Calculated properties

| Compound | Case | Functional | Remark | Result |
|---|---|---|---|---|
| pristine (100) face of TiN | ordered monolayer of the thiol C12H10S (R-SH → RS* + ½ H2, R = biphenyl-4-yl), surface density 3.2 molecules per nm², 2 in each cell | r2SCAN+rVV10 on rev-vdW-DF2 geometries | this kind of calculation missed its lab check; such changes were mostly too negative | work function change upon coating 1.04 eV |
| bare Cu(111) | ordered monolayer of the amine C10H6F17N (R-NH2 → RNH2*, R = 1H,1H,2H,2H-perfluorodecyl), 3.04 molecules per nm², 1 per cell | BEEF-vdW on rev-vdW-DF2 geometries | this kind of calculation missed its lab check; such changes were mostly too negative | work function change upon coating -1.12 eV |
| clean anatase TiO2(101) surface | ordered monolayer of the thiol C4H10S (R-SH → RS* + H*, R = butyl, H* on a surface anion), surface density 2.58 molecules per nm², 1 in each cell | BEEF-vdW on rev-vdW-DF2 geometries | this kind of calculation missed its lab check; such changes were mostly too negative; protons moved, so the layer isn't quite the equation's product | coating-induced vacuum level shift without band bending -1.32 eV |
| Si(100)-(2×1), with one H on each dimer atom | ordered monolayer of the alkene C12H7F17 (Si-H* + R-CH=CH2 → Si-CH2CH2R*, R = 1H,1H,2H,2H-perfluorodecyl), 2.26 molecules per nm², 2 per cell | optB88-vdW on rev-vdW-DF2 geometries | this kind of calculation missed its lab check; such changes were mostly too negative | coating-induced vacuum level shift without band bending -0.07 eV |
| bare W(110) | ordered monolayer of the amine C4H11N (R-NH2 → RNH2*, R = butyl), 4.72 molecules per nm², 1 per cell | optB88-vdW on rev-vdW-DF2 geometries | this kind of calculation missed its lab check; such changes were mostly too negative; noisy by about 0.05 eV | work function change upon coating -2.94 eV |
| pristine (001) facet of monoclinic-phase WO3 | ordered monolayer of the sulfonic acid C18H38O3S (R-SO3H → RSO3* + H*, R = octadecyl, H* on a surface anion), surface density 3.69 molecules per nm², 2 in each cell | rev-vdW-DF2 | this kind of calculation missed its lab check; such changes were mostly too negative | coating-induced vacuum level shift without band bending -0.01 eV |
| pristine α-Al2O3(0001) | ordered monolayer of the alcohol C18H38O (R-OH → RO* + H*, R = octadecyl, H* on a surface anion), surface density 5.11 molecules per nm², 1 in each cell | BEEF-vdW on rev-vdW-DF2 geometries | this kind of calculation missed its lab check; such changes were mostly too negative | coating-induced vacuum level shift without band bending 1.05 eV |
| pristine Mo(110) | ordered monolayer of the amine C12H27N (R-NH2 → RNH2*, R = dodecyl), surface density 3.58 molecules per nm², 1 in each cell | r2SCAN+rVV10 on rev-vdW-DF2 geometries | this kind of calculation missed its lab check; such changes were mostly too negative | work function change upon coating -2.43 eV |